Computed values

## freestanding (001)-oriented monoclinic ZrO2 (P21/c) thin film with a thickness of 6 cation layers, at +1.5% biaxial strain, bare
r2SCAN on r2SCAN+rVV10 geometries results
remark: not checked against measurements
surface energy (mean of both faces, relative to the equally strained crystal): 1.6 J/m^2
ΔE vs. unstrained bulk m-phase (P21/c): 481.0 meV per cation
energy of the equally strained parent crystal relative to the unstrained bulk monoclinic (P21/c) phase: 15.5 meV per cation
abs(E_vac(top face) − E_vac(bottom face)): 0.00 eV